r2SCAN meta-GGA gives O6PdTeTi (P-31c, no. 163) a valence-band separation Ev1 − Ev2 within the VBM spin channel of 0.19 eV.
r²SCAN+rVV10 gives the potassium mercury gold bromide KHg2AuBr8 (P-1, no. 2) an energy above the convex hull of 55 meV/atom, a cohesive energy (E_coh) of 2.14 eV/atom, a density of 5.34 g/cm³ and a formation energy per atom including spin-orbit coupling of -0.632 eV/atom.
r²SCAN+rVV10 gives C8H8F6N2O4S2 (Cc) an average volume per atom of 11 A^3/atom.
r2SCAN meta-GGA gives CrCo2Ru (P4/mmm) a Cr 3d orbital occupancy per atom of 5.0, a centre of gravity of the occupied Cr 3d states with respect to the Fermi energy of -2.51 eV, a Co 3d orbital occupancy per atom of 7.7, a centre of gravity of the occupied Co 3d states with respect to the Fermi energy of -2.64 eV, a Ru 4d orbital occupancy per atom of 7.4 and a centre of gravity of the occupied Ru 4d states with respect to the Fermi energy of -3.15 eV.